Calculated properties

- Gd₂O₃ (P6/mmm): LDA net magnetization 2.80 μB per atom
- Li₅TaO₅ (C2/m), +0.75% uniaxial strain along [100]: PET-MAD-S 1.6 (machine-learned potential) atomic volume 9.7 Å^3/atom
- baddeleyite-type TiO₂, +3% shear strain between [001] and [010]: PBE calculated E_gap 2.36 eV; vs lab value: unstrained TiO2 (phase not stated): band gap 3.05 eV (above 800 K)
- Nb2S3Se, sheet: PBE DOS near EF (about ±0.2 eV) 0.814 states/eV per atom
- W₃Re (Pm-3n): PBEsol DOS near EF (about ±0.2 eV) 0.847 states/eV per atom
- Cd₂SSe (Cm): LDA calculated lowest direct bandgap 0.712 eV
- SnSi₄Ge₅ (Cm), +1.5% uniaxial strain along [010]: GFN1-xTB (tight binding) atomic volume 24.0 Å^3/atom
- w-BN (P6₃mc), +0.5% biaxial strain in the (10-10) plane: PET-OMat-S (machine-learned potential) E_strained − E_unstrained 0.900 meV/atom, average in-plane normal stress (+ tensile, − compressive) 4.766 GPa